Computed values

In the lab, unstrained AlTa2C (MAX phase, P63/mmc) shows a = 3.07, c = 13.8 Å. In the lab, unstrained AlTa2C (P63/mmc) shows a density of 11.46 g/cm³. Calculations on 211 MAX phase AlTa$_2$C (ε$_{biax}$ = -2% in the (11$\bar{2}$0) plane) with r2SCAN meta-GGA yield an a-axis lattice constant of 3.041 Å, a c-axis lattice parameter of 13.65 Å, a crystal density of 11.96 g/cm3, an average nearest-neighbor distance of 2.313 Å, a shortest C–neighbor distance in the first coordination shell of 2.151 Å and a longest center-to-vertex distance in the C coordination polyhedron of 2.175 Å.
Calculations on SnAuNi$_2$ (space group Fm$\bar{3}$m, cubic) with r2SCAN meta-GGA yield an a-axis lattice constant of 6.135 Å, a crystal density of 12.46 g/cm3 and an average nearest-neighbor distance of 2.656 Å.
Measurements on GaAgS2 (I-42d) find a = 5.755 Å and a density of 4.72 g/cm³ (chalcopyrite, X-ray). Calculations on tetragonal GaAgS$_2$ with HSE06 hybrid DFT yield an a-axis lattice constant of 5.770 Å, a c-axis lattice parameter of 10.46 Å, a crystal density of 4.609 g/cm3, an average nearest-neighbor distance of 2.361 Å, a shortest S–neighbor distance in the first coordination shell of 2.291 Å and a longest center-to-vertex distance in the S coordination polyhedron of 2.570 Å.
Calculations on Sr$_2$GeO$_4$ (space group I4/mmm, tetragonal) (ε$_{biax}$ = +0.5% in the (001) plane) with r2SCAN meta-GGA yield an a-axis lattice constant of 3.859 Å, a c-axis lattice parameter of 12.34 Å, a crystal density of 5.637 g/cm3, an average nearest-neighbor distance of 2.077 Å, a shortest Ge–neighbor distance in the first coordination shell of 1.896 Å and a longest center-to-vertex distance in the Ge coordination polyhedron of 1.930 Å.
Calculations on Si$_4$C$_3$Ge (space group P$\bar{4}$3m, cubic) with r2SCAN meta-GGA yield an a-axis lattice constant of 4.661 Å, a crystal density of 3.625 g/cm3, an average nearest-neighbor distance of 1.995 Å, a shortest Ge–neighbor distance in the first coordination shell of 2.195 Å and a longest center-to-vertex distance in the Ge coordination polyhedron of 2.195 Å.
With r2SCAN meta-GGA, we obtain for Hg$_2$GeSiAs$_4$ (space group I$\bar{4}$, tetragonal) (+2% strain applied along the [001] axis) an a-axis lattice constant of 5.900 Å, a c-axis lattice parameter of 11.44 Å, a crystal density of 6.686 g/cm3, an average nearest-neighbor distance of 2.458 Å, a shortest Ge–neighbor distance in the first coordination shell of 2.462 Å and a longest center-to-vertex distance in the Ge coordination polyhedron of 2.462 Å.
Experimentally, InAgTe2 (I-42d) has a = 6.42, c = 12.59 Å (chalcopyrite, 298 K) and a density of 6.05 g/cm³ (chalcopyrite, 298 K). With HSE06 hybrid DFT, we obtain for InAgTe$_2$ (space group I$\bar{4}$2d, tetragonal) an a-axis lattice constant of 6.533 Å, a c-axis lattice parameter of 12.82 Å, a crystal density of 5.799 g/cm3, an average nearest-neighbor distance of 2.811 Å, a shortest Ag–neighbor distance in the first coordination shell of 2.811 Å and a longest center-to-vertex distance in the Ag coordination polyhedron of 2.811 Å.
With r2SCAN meta-GGA, we obtain for AuV$_8$ (space group I4/mmm, tetragonal) (ε$_{biax}$ = -2% in the (001) plane) an a-axis lattice constant of 8.744 Å, a c-axis lattice parameter of 3.156 Å, a crystal density of 8.320 g/cm3, an average nearest-neighbor distance of 2.536 Å, a shortest V–neighbor distance in the first coordination shell of 2.457 Å and a longest center-to-vertex distance in the V coordination polyhedron of 3.156 Å.
Calculations on ordered Ta$_{0.5}$Nb$_{0.5}$Si$_2$ (space group Cm, monoclinic) with r2SCAN meta-GGA yield an a-axis lattice constant of 9.428 Å, a unit cell dimension b of 2.787 Å, a c-axis lattice parameter of 8.208 Å, a crystal density of 6.579 g/cm3, an average nearest-neighbor distance of 2.577 Å and a conventional-cell β of 115.3 °.
Calculations on IrBaGe$_3$ (space group I4mm, tetragonal) with r2SCAN meta-GGA yield an a-axis lattice constant of 4.562 Å, a c-axis lattice parameter of 10.25 Å, a crystal density of 8.527 g/cm3 and an average nearest-neighbor distance of 2.655 Å.
With r2SCAN meta-GGA, we obtain for Ga$_2$InPSb$_2$ (space group P3m1, trigonal) (at 4 gigapascals) an a-axis lattice constant of 4.178 Å, a c-axis lattice parameter of 10.39 Å, a crystal density of 5.587 g/cm3, an average nearest-neighbor distance of 2.502 Å, a shortest Sb–neighbor distance in the first coordination shell of 2.580 Å and a longest center-to-vertex distance in the Sb coordination polyhedron of 2.744 Å.
In experiments on As2Te3 (C2/m), a = 14.4 Å (300 K, on the paper's own axes). In experiments on unstrained As2Te3 (monoclinic, C2/m), the density is 6.25 g/cm³. With HSE06+D3, we obtain for α-As$_2$Te$_3$ (space group C2/m, monoclinic) (ε$_{biax}$ = +1% in the (001) plane) an a-axis lattice constant of 14.61 Å, a unit cell dimension b of 4.032 Å, a c-axis lattice parameter of 9.856 Å, a crystal density of 6.125 g/cm3, an average nearest-neighbor distance of 2.682 Å and a shortest Te–neighbor distance in the first coordination shell of 2.624 Å.
With r2SCAN meta-GGA, we obtain for AlBa$_2$Te$_4$ (space group P2$_1$/m, monoclinic) an a-axis lattice constant of 8.146 Å, a unit cell dimension b of 6.805 Å, a c-axis lattice parameter of 9.921 Å, a crystal density of 5.144 g/cm3, an average nearest-neighbor distance of 2.871 Å and a conventional-cell β of 107.6 °.
In the lab, unstrained YSi2 (alpha-ThSi2 type, I41/amd) shows a = 4.04, c = 13.42 Å. In the lab, unstrained YSi2 (tetragonal, I41/amd) shows a density of 4.39 g/cm³ (theoretical density). Calculations on ThSi2-type YSi2 (space group I41/amd) (+1.5% biaxial strain in the (110) plane) with r2SCAN meta-GGA yield an a-axis lattice constant of 3.988 Å, a c-axis lattice parameter of 14.77 Å, a crystal density of 4.104 g/cm3, an average nearest-neighbor distance of 2.588 Å, a shortest Y–neighbor distance in the first coordination shell of 3.037 Å and a longest center-to-vertex distance in the Y coordination polyhedron of 3.183 Å.
With r2SCAN+rVV10, we obtain for Ca2TeBr2 (space group C2/m) an a-axis lattice constant of 7.553 Å, a unit cell dimension b of 4.363 Å, a c-axis lattice parameter of 10.12 Å, a crystal density of 3.778 g/cm3, an average nearest-neighbor distance of 2.964 Å and an average distance from Ca to its 6 nearest neighbors of 3.034 Å.
With r2SCAN meta-GGA, we obtain for AuAg$_3$CsRbP$_2$ (space group Cm, monoclinic) an a-axis lattice constant of 15.84 Å, a unit cell dimension b of 5.826 Å, a c-axis lattice parameter of 5.953 Å, a crystal density of 5.152 g/cm3, an average nearest-neighbor distance of 2.702 Å and a conventional-cell β of 110.0 °.